Simulation summary

La$_2$Ag$_2$O$_5$ (C2/m, monoclinic), (100) surface plane, t$_{film}$ = 18.4 Å; HSE; calculated band-gap energy: 0.0 eV
Zn$_3$S$_2$Te (P3m1, trigonal), (11-20) surface plane, t$_{film}$ = 7.9 Å; r²SCAN; ionisation energy: 5.8 eV
UBN (Cmcm, orthorhombic), (100) surface plane, t$_{film}$ = 5.3 Å; r²SCAN+SOC; electronic density of states near the Fermi level (within about 0.2 eV): 1.729 states/eV per atom
Ir$_2$Co$_8$NiPt (C2, monoclinic); GGA-PBEsol; mass per unit volume: 13.30 g/cc; average nearest-neighbor distance: 2.477 angstrom; unit-cell edge length a: 8.392 angstrom; b lattice parameter: 7.622 angstrom; lattice constant c: 4.400 angstrom; β (conventional cell): 100.1 °
BaCaIrGa (R3m, rhombohedral), (11-20) surface plane, t$_{film}$ = 4.3 Å; LDA; calculated band-gap energy: 0.0 eV
Zr$_2$CuAl$_5$ (Pbam, orthorhombic), Ta$_{Zr}$ center, 1 out of 8; r²SCAN+SOC; substitution energy E$_{sub}$: 1.1 eV
Sr$_3$Sn$_4$Sb (I4/mcm, tetragonal); HSE; electronic density of states near the Fermi level (within about 0.4 eV): 0.430 states/eV per atom
RuRh2Pt (I4/mmm); PET-OMat-S (machine-learned potential) (remark: without LO-TO splitting); highest optical phonon frequency at Γ: 200 cm⁻¹